## Ag3KBr6 [No. 65]
r2SCAN+rVV10 results
DOS at the Fermi level: 0.31 per eV per atom